Computed values

[hybrid DFT (HSE06)] V4Mo4Cr(110) surface (I4/mmm, #139), 19.2 Å thick (remark: doubtful: it includes the strain energy of another functional's geometry): E_surf = 2.88 J/m^2
[DFT-PBEsol] Y5Bi4Te(110) surface (I4/m, #87), 13.9 Å thick: E_surf = 0.88 J/m^2
[hybrid DFT (HSE06)] LaCoPdP2(110) surface (P4/nmm, #129), 8.2 Å thick (remark: doubtful: it includes the strain energy of another functional's geometry): E_surf = 1.38 J/m^2
[DFT-PBEsol] Ag4Cu3(100) surface (I4mm, #107), 4.2 Å thick: E_surf = 1.38 J/m^2
[PET-OMat-S (machine-learned potential)] Ni8Sb(100) surface (I4/mmm, #139), 11.3 Å thick: E_surf = 2.12 J/m^2
[hybrid DFT (HSE06)] MnAuAg (I4mm), (110) surface, 4.7 Å film (remark: doubtful: it includes the strain energy of another functional's geometry): E_surf = 0.88 J/m^2
[hybrid DFT (HSE06)] Pt2Cu(001) surface (Pnma, #62), 12.2 Å thick (remark: doubtful: it includes the strain energy of another functional's geometry): E_surf = 1.69 J/m^2
[DFT (r2SCAN)] SrSnS2(001) surface (P21/m, #11), 11.8 Å thick: E_surf = 0.41 J/m^2
[DFT (r2SCAN)] NaO3 (sodium ozonide) (Imm2, #44), (100) surface plane, 9.3 Å thick (remark: doubtful: the cells may differ in a second way, such as a distortion that only some of them made, so their differences needn't come from the stated change): E_surf = 0.28 J/m^2
[HSE12s] InAu5Sb2(100) surface (P21/m, #11), 9.7 Å thick (remark: doubtful: it includes the strain energy of another functional's geometry): E_surf = 0.35 J/m^2
[GAM] BaZn2Al(11-20) surface (R-3m, #166), 8.8 Å thick (remark: doubtful: it includes the strain energy of another functional's geometry): E_surf = 0.64 J/m^2
[HSE03] Fe2IrAl3(110) surface (P4/mmm, #123), 8.2 Å thick (remark: doubtful: it includes the strain energy of another functional's geometry): E_surf = 1.47 J/m^2
[DFT-PBEsol] CaCoNi2Ga4(11-20) surface (R-3m, #166), 6.0 Å thick: E_surf = 1.35 J/m^2
[DFT (LDA)] Y3PtZn2(10-10) surface (P-3m1, #164), 8.5 Å thick (remark: doubtful: it includes the strain energy of another functional's geometry): E_surf = 1.35 J/m^2
[PET-MAD-S 1.6 (machine-learned potential)] Nb2S(100) surface (P4/nmm, #129), 5.0 Å thick: E_surf = 1.97 J/m^2
[WC] Sb2OS2 (antimony oxysulfide) (Cmc21, #36), (100) surface plane, 5.8 Å thick: E_surf = 0.62 J/m^2